compound, space group, case, method, remark, result
Sc-Ru-Ni compound Sc2RuNi, "P4/mmm, No. 123", "(110) surface plane, 13.5 Å film", BEEF-vdW, -, electronic density of states near the Fermi level (within about 0.2 eV) 0.596 states/eV per atom
TiPd2Sn, I4/mmm, "(100) surface, 4.3 Å film", r2SCAN+D3(BJ)-ATM, -, electronic density of states near the Fermi level (within about 0.2 eV) 0.799 states/eV per atom
Zn-In compound Zn2In3, -, "thin film exposing the (100) face, about 11 Å thick, with Ga for the outermost In", HSE06 hybrid DFT, doubtful, electronic density of states near the Fermi level (within about 0.2 eV) 0.403 states/eV per atom
Rh2Au3Zn4, P-3m1, "(0001) surface, 8.2 Å film", r2SCAN meta-GGA, -, electronic density of states near the Fermi level (within about 0.2 eV) 0.436 states/eV per atom
MgYPt2, P4/mmm, "(110) surface, 4.9 Å film", BLYP, -, electronic density of states near the Fermi level (within about 0.2 eV) 0.391 states/eV per atom
scandium silver carbide (Sc2Ag2C), -, "thin film exposing the (11-20) face, about 10 Å thick (on the ordered crystal's own axes), with Hf for the outermost Sc", r2SCAN meta-GGA, -, electronic density of states near the Fermi level (within about 0.2 eV) 0.523 states/eV per atom
Fe-Pd compound Fe2Pd7, "Fmmm, No. 69", -, r2SCAN meta-GGA, -, electronic density of states near the Fermi level (within about 0.2 eV) 0.548 states/eV per atom; DOS spin polarization near EF -50.49 %; largest local spin magnetic moment μ_spin 3.566 μ_B
Sr-Cd compound SrCd2, "Imma, No. 74", "(110) surface plane, 8.5 Å film", HSE06 hybrid DFT, -, electronic density of states near the Fermi level (within about 0.2 eV) 0.582 states/eV per atom